DFT results

At the ωB97X-D3(BJ) level, the ligand redistribution GaF3(g) + AlH(CH3)2(g) → GaHF2(g) + Al(CH3)2F(g) shows a Ga-H distance (new bond in the first product) of 1.54 Å, a Ga-H Mayer bond order (new bond in the first product) of 0.97, a Hirshfeld charge on the Ga in the first product of 0.68 e, a Al-F distance (new bond in the second product) of 1.67 Å, a Al-F Mayer bond order (new bond in the second product) of 1.06 and a Hirshfeld charge on the Al in the second product of 0.65 e.

At the rev-vdW-DF2//r2SCAN+rVV10 level, the etch step PF3(g) → F (on 1 Hf) + PF2 (on 2 Hf and 1 O) (PF3 breaking its P-F bond) on bare m-HfO2(-111) surface (periodic surface cell, 1.31 nm² in area) (remark: not checked against measurements) shows a reaction energy (from the separated reactants to the product) of -1.14 eV.

According to LAK on r2SCAN geometries, an O atom (bonded to 2 Ga and 1 Zn; 2.97 Å from the defect) at an O vacancy holding two H (charge +2; as one H on metal and a hydroxyl; the missing O was bonded to 2 In and 2 Ga; nearest metals Ga at 1.8 Å, In at 2.0 Å, Ga at 2.4 Å, In at 2.6 Å and In at 3.7 Å) in a-InGaZnO4 obtained at a quenching rate of 270 K ps⁻¹ (remark: such values missed their lab check; a learned potential made the glass) has a quadrupole coupling C_Q of ¹⁷O of 4.85 MHz.

According to PBE0-D3(BJ), the gas-phase reaction Al(CH3CH(CH2)CH3)2(dmap) → AlH(CH3CH(CH2)CH3)(dmap) + CH3C(CH2)CH3 (dmap: 1-dimethylamino-2-propoxide) has a magnitude of the transition state's imaginary frequency of 624 cm-1, a C-H distance in the transition state (breaking bond) of 1.599 Å, a Al-C distance in the transition state (breaking bond) of 2.158 Å and a Al-H distance in the transition state (forming bond) of 1.70 Å.

At the r2SCAN+rVV10 level, scandium-doped ZrO2 in the polar Pca2_1 phase, Sc on 6.25% of cation sites with compensating V_O on 1.56% of O sites ((001) layer biaxially strained by -3%, one Zr30Sc2O63 quasirandom cell, no configurational averaging) shows a mean Born effective charge of Sc of 3.96 e, a mean Born effective charge of Zr of 5.36 e and a mean Born effective charge of O of -2.68 e.

According to DFT-HSE06, Cl_S–V_S complex with both defects in the same S plane of free-standing monolayer 2H-WS2 (remark: not checked against measurements) has a binding energy (positive if they attract) (between neutral defects) of 0.54 eV.

At the HSE06+D3(BJ)//r2SCAN+rVV10 level, an Pd cluster (n = 2) deposited on α-cristobalite SiO2(101) with 4.9 Q³ (single) silanols per nm² (most stable structure located, not reacted with the substrate) (remark: the same calculation in r2SCAN+rVV10 missed its lab check) shows a binding energy per atom against isolated adatoms (positive if bound) of 0.19 eV, an energy to detach one atom as an isolated adatom of 0.37 eV and a binding energy per atom against free atoms (positive if bound) of 1.16 eV.

At the rev-vdW-DF2 level, H2(ads) → 2 H(ads) on Mo(110) with 6.2 preadsorbed Br atoms per nm² (slab area 1.12 × 10⁻¹⁴ cm² per cell) (remark: this method missed its lab check on clean surfaces' barriers) shows an activation barrier from the adsorbed reactant of 0.06 eV, a reverse activation barrier from the separately adsorbed products of 1.00 eV, an energy of the transition state relative to the gas-phase reactant of -0.26 eV and an energy of the transition state less that on the clean surface, both relative to the gas of 0.08 eV.

According to LAK on r2SCAN geometries, an O atom (neighbours Ga at 1.92 Å (which has 4 O), In at 2.15 Å (5 O), In at 2.22 Å (6 O), In at 2.23 Å (6 O); 2.71 Å from the defect) at an O vacancy holding one H (charge +1; as H on metal; the missing O was bonded to 2 In and 2 Ga; nearest metals Ga at 2.0 Å, In at 2.1 Å, Ga at 2.3 Å, In at 2.7 Å and Ga at 3.3 Å) in amorphous ternary oxide containing indium and gallium in a mole ratio of 3 to 1 (remark: such values missed their lab check; a learned potential made the glass) has a quadrupole coupling C_Q of ¹⁷O of 2.22 MHz and a field-gradient asymmetry η of 0.69.

At the DFT-r2SCAN level, an O atom (bonded to 1 In and 2 Ga; 2.97 Å from the defect) at an O vacancy holding one H (charge +1; as H on metal; the missing O was bonded to 1 In, 1 Ga and 2 Zn; nearest metals Ga at 1.7 Å, Zn at 2.1 Å, Zn at 2.3 Å, In at 2.8 Å and Ga at 3.5 Å) in amorphous indium gallium zinc oxide with an atomic ratio of In:Ga:Zn = 1:3:2 (remark: such values missed their lab check; a learned potential made the glass) shows a quadrupole coupling C_Q of ¹⁷O of 5.43 MHz and a field-gradient asymmetry η of 0.46.

According to RPA@PBEsol//r2SCAN+rVV10, the reaction N(surface) + 3 HCl(g) → 3 Cl(surface) + NH3(g) on β-Si3N4(10-10) after N → 3 Cl substitution at 4.5 sites/nm² on the clean surface (periodic surface cell, 1.32 nm² in area) (remark: not checked against measurements; a rebuilt layer, which a real surface needn't reach) has a mean reaction energy (from zero up to this coverage) of -3.83 eV.

According to LAK on r2SCAN geometries, an In atom (neighbours O at 2.15, 2.15, 2.15 and 2.31 Å; H at 2.19 Å; nearest metal Ga at 2.89 Å; 1.83 Å from the defect) at an O vacancy holding one H (charge 0; as H on metal; the missing O was bonded to 1 In, 2 Ga and 1 Zn; nearest metals In at 1.8 Å, Ga at 2.0 Å, Zn at 2.2 Å, Ga at 2.5 Å and Ga at 3.5 Å) in amorphous indium gallium zinc oxide with an atomic ratio of In:Ga:Zn = 3:2:1 (remark: a learned potential made the glass; it may ionize in a larger cell; this form is never the stable one in HSE06) has a net s spin on the atom (in its PAW sphere) of 0.041 electrons, a net p spin on the atom (in its PAW sphere) of 0.035 electrons and a net d spin on the atom (in its PAW sphere) of 0.009 electrons.

At the harmonic transition-state theory on RPBE//rev-vdW-DF2 level, CC(CF3)O(ads) → CF3CO(ads) + C(ads) on Rh(111) shows a log10 of the forward rate constant in s⁻¹ (200 °C) of 5.9, a log10 of the forward rate constant in s⁻¹ (300 °C) of 7.1, a log10 of the forward rate constant in s⁻¹ (400 °C) of 8.0 and a log10 of the backward rate constant in s⁻¹ (300 °C, per site at unit coverages) of 6.9.

According to DFT-r2SCAN, an H atom (neighbours Zn at 1.59 Å (which has 3 O), Zn at 1.65 Å (4 O); nearest O at 2.34 and 2.52 Å) at interstitial H (charge -1; as H on metal; nearest metals Zn at 1.6 Å, Zn at 1.7 Å, In at 2.9 Å, In at 3.1 Å and Zn at 3.3 Å) in amorphous indium gallium zinc oxide with an atomic ratio of In:Ga:Zn = 2:1:3 (remark: such values missed their lab check, which had only other elements; a learned potential made the glass; usually not the lowest form at this charge) has a quadrupole coupling C_Q of ²H of 0.076 MHz and a field-gradient asymmetry η of 0.38.

At the r2SCAN ΔSCF level, an O atom (neighbours Zn at 2.05 Å (which has 4 O), In at 2.15 Å (6 O), In at 2.21 Å (5 O), In at 2.27 Å (6 O); 2.4 Å from the defect) at an O vacancy (charge +2; the missing O was bonded to 4 In; nearest metals In at 2.2 Å, In at 2.4 Å, In at 2.4 Å, In at 2.4 Å and Zn at 3.6 Å) in amorphous indium gallium zinc oxide with an atomic ratio of In:Ga:Zn = 5:1:3 (remark: not checked against measurements; a learned potential made the glass; without the cell's charged background, about 0.2 eV higher per unit of positive charge) shows a core-level O 1s binding-energy shift (relative to its element's mean in the defect-free film) of 0.30 eV.

At the ωB97M-V//ωB97X-D3(BJ) level, the gas-phase dissociation WO2Me → W(O)Me + O (remark: not checked against measurements) shows a bond dissociation energy at 0 K of 7.31 eV.

According to harmonic transition-state theory on RPBE//rev-vdW-DF2, the reaction Ru(Me-amd)2(CO)2* → Ru(Me-amd)2(CO)* + CO* on Ru(0001) precovered with 5.0 H per nm² (1.59 nm² cell, Me-amd: N,N'-dimethylacetamidinate) (remark: the search may have missed a lower arrangement of the layer; may be too fast, as any rise to the separated fragments isn't counted) has a log10 of the forward rate constant in s⁻¹ (200 °C) of 5.6, a log10 of the forward rate constant in s⁻¹ (300 °C) of 6.8, a log10 of the forward rate constant in s⁻¹ (400 °C) of 7.6 and a log10 of the reaction probability per collision from the gas (300 °C, if the layer doesn't block it) of -16.5.

At the ωB97M-V//r2SCAN+rVV10 level, the reaction AlCl* + F* + HCl(g) → AlCl2* + HF(g) at a top Al atom (originally bonded to 3 F and 3 O) on fluorine-passivated α-Al2O3(0001) with 10.2 fluorine atoms per nm² (for a reconstructed variant of the surface, lateral cell area 1.37 nm²) (remark: not checked against measurements; a state may be metastable; the starting site has a lower form; the surface has many rebuilt forms, and lower ones may exist) shows a reaction energy of the ligand's uptake of 0.41 eV.

At the DFT-r2SCAN level, lutetium ruthenium boride (LuRu3B2) in #191 (relaxed using the r2SCAN functional) shows a mean Fermi velocity of 4.64 ×10⁵ m/s.

At the DFT-PBEsol level, ZrO2 in the antipolar Pbca structure, dual-substituted on the cation sublattice with 3.12% Y and 3.12% Nb (stress-free, Zr30YNbO64 SQS supercell, one configuration) (remark: not checked against measurements) shows an energy relative to the polar Pca21 phase of -11.4 meV per formula unit.

At the r2SCAN-D4//ωB97X-D3(BJ) level, the gas-phase formation of Si2Cl6 and HCl from SiCl4 and SiHCl3 by silylation (remark: not checked against measurements) shows a reaction enthalpy at 298 K of 89.3 kJ/mol.

According to DD-PBE0 on HSE06 geometries, N on As's site next to a vacancy of Ga in zinc-blende GaAs in F-43m (charge -1, spin 1, about Cs symmetry, nucleus: As with 3 Ga at 2.44 to 2.46 Å, with the most spin, mean of 2 alike) has a quadrupole coupling eQVzz/h of ⁷⁵As of 54.9 MHz and a net spin on the atom (in its Voronoi cell) of 0.382 electrons.

At the transition-state theory on optB88-vdW//r2SCAN+rVV10 level, the reaction [C2H5O]* + Mo(NtBu)2(NMe2)2 → NMe2* + [C2H5O]Mo(NtBu)2(NMe2) (Mo(NtBu)2(NMe2)2 = bis(tert-butylimido)bis(dimethylamido)molybdenum) at a full inhibitor layer of ethanol (bound by EtOH → C2H5O* + ½ H2; 6.7 per nm²), less one molecule per cell, on bare W(110) (1.48 nm² cell, gas at 10 Pa) (remark: not checked against measurements; a higher saddle may lie on the way; an inhibitor lifts off the surface, over an unknown barrier; an unconfirmed saddle; the reference layer relaxed to a lower form; with estimated vibrations) shows a log10 of the rate constant of the reaction from the adsorbed state in s⁻¹ (250 °C) of -21.4.

At the scalar-relativistic ωB97M-V level, an isolated pair of neutral Ca and Co atoms (lowest electronic state found, head-on collision, by centre-of-mass energy) (remark: not checked against measurements) shows a distance of closest approach (at 1 eV) of 1.915 Å, a distance of closest approach (at 3 eV) of 1.621 Å, a distance of closest approach (at 10 eV) of 1.348 Å, a distance of closest approach (at 30 eV) of 1.138 Å, a distance of closest approach (at 100 eV) of 0.895 Å and a distance of closest approach (at 300 eV) of 0.694 Å.